{"formula": "ordered CdS0.4Se0.2Te0.4", "sg": "#160", "case": "ε = -2.25% along [0001], all other strain components zero", "xc": "Stillinger-Weber (force field)", "lowest Γ-point phonon frequency excluding acoustic modes (imaginary reported as negative) [1/cm]": 36.56}
{"formula": "SnWO5", "sg": "#107", "xc": "DFT-PBEsol", "lowest Γ-point phonon frequency excluding acoustic modes (imaginary reported as negative) [1/cm]": -156.5, "direction-averaged optical dielectric constant": 3.630}
{"formula": "1T-hafnium(IV) selenide", "sg": "#164", "case": "(0001) plane strained biaxially by -4.5%", "xc": "PBE+D3(BJ)", "lowest Γ-point phonon frequency excluding acoustic modes (imaginary reported as negative) [1/cm]": 117.1}
{"formula": "CoNiAl2", "sg": "#123", "case": "at p = 6 GPa", "xc": "DFT-PBEsol", "lowest Γ-point phonon frequency excluding acoustic modes (imaginary reported as negative) [1/cm]": 198.0}
{"formula": "MnFe3", "sg": "#221", "xc": "PET-OMat-S (machine-learned potential)", "lowest Γ-point phonon frequency excluding acoustic modes (imaginary reported as negative) [1/cm]": 185.7}
{"formula": "ordered MgHf0.5Zr0.5O3", "sg": "#123", "xc": "DFT-PBEsol", "lowest Γ-point phonon frequency excluding acoustic modes (imaginary reported as negative) [1/cm]": -255.2}
{"formula": "fluorite-type barium difluoride", "xc": "DFT-PBE", "lowest Γ-point phonon frequency excluding acoustic modes (imaginary reported as negative) [1/cm]": 166.4, "direction-averaged optical dielectric constant": 2.329, "direction-averaged n(0)": 1.526, "birefringence (ne − no)": 0.000, "experiment": "electronic permittivity 2.1, refractive index 1.45 (IR window material)"}
{"formula": "YIn5N6", "sg": "#12", "xc": "PET-OMat-S (machine-learned potential)", "lowest Γ-point phonon frequency excluding acoustic modes (imaginary reported as negative) [1/cm]": 104.4}
{"formula": "orthorhombic silicon(IV) selenide", "sg": "#72", "case": "(001) plane strained biaxially by -0.75%", "xc": "PBEsol+D3", "remark": "doubtful: it relaxed to a cell whose proportions differ from the given one's by over 8%", "lowest Γ-point phonon frequency excluding acoustic modes (imaginary reported as negative) [1/cm]": 69.35}
{"formula": "LiSbOSe", "sg": "#160", "xc": "SevenNet-l3i5 (machine-learned potential)", "lowest Γ-point phonon frequency excluding acoustic modes (imaginary reported as negative) [1/cm]": -199.8}
{"formula": "ordered AlAs0.25Sb0.75", "sg": "#121", "case": "(001) plane strained biaxially by -1.2%", "xc": "DFT-PBEsol", "lowest Γ-point phonon frequency excluding acoustic modes (imaginary reported as negative) [1/cm]": 64.64}
{"formula": "IrCuAl2", "sg": "P4/mmm", "case": "-3% biaxial strain in the (100) plane", "xc": "PET-OMat-S (machine-learned potential)", "lowest Γ-point phonon frequency excluding acoustic modes (imaginary reported as negative) [1/cm]": 113.7}